Calculated properties

Task: estimate the PBEsol on HSE06 geometries result for an Ag-for-Ga substitution (Ag_Ga) in IGZO (InGaZnO4) in P2/m, monoclinic (Ga and Zn ordered in rows, charge +1, spin 1/2, about Cs symmetry, nucleus: Ag with 5 O at 1.97 to 2.25 Å, part of the defect, 2.25 Å from the atom with the most spin) (remark: transition-metal guests' couplings missed their lab check; the orbital term is left out, and may be large).
Answer: ¹⁰⁷Ag dipolar hyperfine coupling T (A∥ = a_iso + 2T) -9.36 MHz

Q: What does HSE06 hybrid DFT give for an Ag-for-Zn substitution (Ag_Zn) in B4 zinc(II) oxide (charge +1, spin 1, about Cs symmetry, nucleus: Ag with 4 O at 2.08 to 2.13 Å, part of the defect and with the most spin) (remark: transition-metal guests' couplings missed their lab check; the orbital term is left out, and may be large)?
A: The ¹⁰⁷Ag dipolar hyperfine coupling T (A∥ = a_iso + 2T) is -4.08 MHz.